DFT results

the reaction SiH2Br* → SiH2* + Br* on Si-terminated tetragonal WSi2(112) / RPBE//rev-vdW-DF2 (remark: not checked against measurements) / reaction energy (each species adsorbed separately): -0.42 eV
OCH(O)NCHO(ads) → NCHO(ads) + HCOO(ads) on Cu(111) / rev-vdW-DF2 (remark: not checked against measurements) / reaction energy (each species adsorbed separately): -0.48 eV